Calculated properties

| crystal | symmetry | case | functional | remark | result |
|---|---|---|---|---|---|
| LiNbO2 | P63/mmc | Sc substituting for Nb, 1 in 8 | DD-PBE0 | doubtful: a hybrid seldom loses a moment, so this one has probably kept a false state from its start | calculated largest E_g near the Fermi energy 0.940 eV; calculated ε(lowest unoccupied) − ε(highest occupied) 0.000 eV; net spin magnetic moment per cell 0.172 Bohr magnetons; largest on-site spin moment 0.039 Bohr magnetons |
| trigonal TaSn2 | #153 | lead on the tin site, 1 in every 18 substituted | DFT (LDA) | doubtful: it includes the strain energy of another functional's geometry | substitutional energy 0.87 eV |
| hexagonal ScCo6Ge6 | #191 | (10-11) facet, t_film = 7.5 Å | HISS | - | calculated energy band gap 0.00 eV |
| monoclinic ZrTiMo2C4 | #12 | (010) facet, t_film = 4.6 Å | DFT (r2SCAN) | - | mean nearest-neighbour (NN) spacing 2.054 Å; slab thickness d between the centres of the outermost atoms 3.167 Å; shortest interatomic distance 1.979 Å |
| rhombohedral Hf2GaN | #166 | (11-20) facet, t_film = 9.5 Å | optB86b-vdW | - | N(E) within ~0.2 eV of E_F 0.419 states/eV per atom |
| FeRhPd | P4/nmm | (110) surface, 3.8 Å film | HSE12 | - | near-E_F spin polarization -9.36 %; largest on-site spin moment 3.699 Bohr magnetons |
| orthorhombic SrHN | #62 | (010) facet, t_film = 9.7 Å | DFT (r2SCAN) | - | E_vac − E_VBM 2.84 eV |
| orthorhombic NbAu2 | #63 | (001) facet, t_film = 7.2 Å | hybrid DFT (HSE06) | - | calculated energy band gap 0.00 eV |
| tetragonal Y2Au2Sn | #136 | (100) facet, t_film = 11.7 Å | hybrid DFT (HSE06) | doubtful | N(E) within ~0.2 eV of E_F 0.495 states/eV per atom |
| Tl2VCl3F3 | Fmm2 | - | SCAN | - | net magnetic moment μ 0.11 μ_B/atom |
| tetragonal VCo3Ga2 | #123 | (110) facet, t_film = 3.8 Å | AM05 | - | workfunction 4.36 eV |
| FePt3Ni3 | Cm | - | DFT (r2SCAN) | - | N(E) within ~0.4 eV of E_F 0.885 states/eV per atom; near-E_F spin polarization -57.55 %; largest on-site spin moment 3.168 Bohr magnetons |
| monoclinic Ga8PAs7 | #8 | zinc on the gallium site (site 2 of 8), 1 in every 16 substituted | WC | doubtful: it includes the strain energy of another functional's geometry | substitutional energy 0.76 eV |
| monoclinic LaAuS2 | #7 | neutral sulfur self-interstitial, 32-atom host supercell, chemical potentials taken from the elemental phases | PET-MAD-S 1.6 (machine-learned potential) | - | formation enthalpy 0.15 eV |
| monoclinic In7GaSe8 | #8 | ultrathin sheet, 1L | r2SCAN+D3(BJ) | doubtful | E_vac − E_VBM 6.17 eV |
| double perovskite MgLa2TiO6 | - | silicon on the oxygen site (site 3 of 3), 1 in every 24 substituted | r2SCAN+D3(BJ) | - | net spin magnetic moment per cell 2 Bohr magnetons; largest on-site spin moment 0.615 Bohr magnetons |